First-principles data

bare GaN(10-10), etch step *Ga + *NH2 + HBr(g) → *Ga-Br + NH3(g) (HBr turning NH2 into NH3; once the site has reacted with 2 HBr), 0.99 nm² cell / HSE06-D3(BJ)//r2SCAN+rVV10 (remark: not checked against measurements) / net energy change from isolated reactants to isolated products: 0.22 eV
dissociation of adsorbed C2H2 into adsorbed CHC and adsorbed H on the Si-terminated (021) surface of ZrSi2 (c < a < b setting) / rev-vdW-DF2 (remark: not checked against measurements) / energy of reaction with all species adsorbed separately: 0.20 eV